{"compound": "Pd2AlSn", "space_group": "P21/c", "system": "-2.4% uniaxial strain along [001], other dimensions held", "method": "HSE06 hybrid DFT", "uniaxial stress, positive in tension [GPa]": -4.893}